First-principles data

Cu in place of Al at the Al3Sc(111)/SiC(111) (3C polytype, Si-terminated) coincidence interface, one solute atom per 1.16 nm², with SiC strained 4.1% and 4.1% to fit a 4:13 surface-cell match at 13.9° rotation by r2SCAN (remark: not checked against measurements; an idealized interface, with no sites tried inside the SiC; the conductor would break within itself first) => ΔEFS of a substitutional solute, bulk Al3Sc site to Al3Sc fracture surface (negative if bound) 0.48 eV